DFT results

Be₂F₈Na₃ (space group R3̄m, #166) was studied in r²SCAN, where its distance between the nearest beryllium and fluorine atoms equals 1.54 Å and its distance between the nearest sodium and fluorine atoms equals 2.20 Å.
Within r²SCAN, V12As7 (space group P-6) is found to have a distance between the nearest vanadium and arsenic atoms of 2.44 Å.
Fe₇MnO₂₄Sr₈ (space group Pm3̄m, #221) was studied in r2SCAN+U, where its distance between the nearest iron and oxygen atoms equals 1.90 Å, its distance between the nearest manganese and oxygen atoms equals 1.92 Å and its distance between the nearest strontium and oxygen atoms equals 2.71 Å.
AgGa₃Y₄ (space group P4/mmm, #123) was studied in r²SCAN, where its distance between the nearest yttrium and gallium atoms equals 3.10 Å and its distance between the nearest yttrium and silver atoms equals 3.12 Å.
Within r²SCAN, CuLa₆Pt₅ (space group P1̄, #2) is found to have a distance between the nearest lanthanum and platinum atoms of 2.89 Å and a distance between the nearest lanthanum and copper atoms of 3.03 Å.
B₃NiTa (space group Cmcm, #63) was studied in r²SCAN, where its first-neighbor distance r(B–B) equals 1.77 Å, its distance between the nearest nickel and boron atoms equals 2.06 Å and its distance between the nearest tantalum and boron atoms equals 2.39 Å.
Fr₂In₂O₁₆Te₆ (space group P1̄, #2) was studied in r²SCAN, where its distance between the nearest tellurium and oxygen atoms equals 1.86 Å, its distance between the nearest indium and oxygen atoms equals 2.16 Å and its distance between the nearest francium and oxygen atoms equals 3.07 Å.
Within r²SCAN, AtCl₄Li₅ (space group P3m1, #156) is found to have a distance between the nearest lithium and chlorine atoms of 2.35 Å and a distance between the nearest lithium and astatine atoms of 2.72 Å.
Within r²SCAN, Al₁₇W₄ (space group C2/c, #15) is found to have a first-neighbor distance r(Al–Al) of 2.57 Å and a distance between the nearest tungsten and aluminum atoms of 2.63 Å.
NaClF4 (space group I-4m2) was studied in r²SCAN, where its distance between the nearest chlorine and fluorine atoms equals 1.82 Å and its distance between the nearest sodium and fluorine atoms equals 2.45 Å.
Within r²SCAN, LaSSe (space group P2₁/c, #14) is found to have a first-neighbor distance r(Se–Se) of 2.47 Å and a distance between the nearest lanthanum and sulfur atoms of 2.92 Å.
Within r²SCAN, AgGaZn₆ (space group Amm2, #38) is found to have a first-neighbor distance r(Zn–Zn) of 2.70 Å, a distance between the nearest zinc and gallium atoms of 2.72 Å and a distance between the nearest silver and zinc atoms of 2.74 Å.
Within r2SCAN+U, CaFeSi2O6 (space group P-1) is found to have a distance between the nearest silicon and oxygen atoms of 1.59 Å, a distance between the nearest iron and oxygen atoms of 1.97 Å and a distance between the nearest calcium and oxygen atoms of 2.29 Å.
Within r²SCAN, LiCuScF6 (space group P42nm) is found to have a distance between the nearest copper and fluorine atoms of 1.91 Å, a distance between the nearest lithium and fluorine atoms of 1.97 Å and a distance between the nearest scandium and fluorine atoms of 1.99 Å.
B₄GdW (space group Pbam, #55) was studied in r²SCAN, where its first-neighbor distance r(B–B) equals 1.76 Å, its distance between the nearest tungsten and boron atoms equals 2.37 Å and its distance between the nearest gadolinium and boron atoms equals 2.69 Å.
Ti₄Zr₃ (space group P6₃/m, #176) was studied in r²SCAN, where its first-neighbor distance r(Ti–Ti) equals 2.87 Å and its distance between the nearest zirconium and titanium atoms equals 2.90 Å.
TiTaZn4 (space group F-43m) was studied in r²SCAN, where its first-neighbor distance r(Zn–Zn) equals 2.49 Å, its distance between the nearest tantalum and zinc atoms equals 2.92 Å and its distance between the nearest titanium and zinc atoms equals 2.92 Å.
CsI₄MgRb (space group P2₁/m, #11) was studied in r2SCAN+rVV10, where its distance between the nearest magnesium and iodine atoms equals 2.70 Å, its distance between the nearest rubidium and iodine atoms equals 3.69 Å and its distance between the nearest cesium and iodine atoms equals 3.80 Å.
MnSn4Se5 (space group I4) was studied in r2SCAN+rVV10, where its distance between the nearest manganese and selenium atoms equals 2.68 Å and its distance between the nearest tin and selenium atoms equals 2.85 Å.
Within r²SCAN, GaRhV₂ (space group Pmmn, #59) is found to have a first-neighbor distance r(V–V) of 2.50 Å and a distance between the nearest rhodium and gallium atoms of 2.56 Å.
PdPt₈Ru₂ (space group C2/m, #12) was studied in r²SCAN, where its distance between the nearest ruthenium and platinum atoms equals 2.66 Å, its first-neighbor distance r(Pt–Pt) equals 2.70 Å and its distance between the nearest palladium and platinum atoms equals 2.77 Å.
Within r²SCAN, Pt3Zn4 (space group R-3m) is found to have a distance between the nearest platinum and zinc atoms of 2.52 Å.
CuS₃ScSn (space group P2₁/m, #11) was studied in r²SCAN, where its distance between the nearest copper and sulfur atoms equals 2.29 Å, its distance between the nearest scandium and sulfur atoms equals 2.61 Å and its distance between the nearest tin and sulfur atoms equals 2.69 Å.
ordered Ti₂Ge₀.₅Si₀.₅C (space group P6̄m2, #187) was studied in r²SCAN, where its distance between the nearest titanium and carbon atoms equals 2.11 Å, its distance between the nearest titanium and silicon atoms equals 2.68 Å and its distance between the nearest titanium and germanium atoms equals 2.73 Å.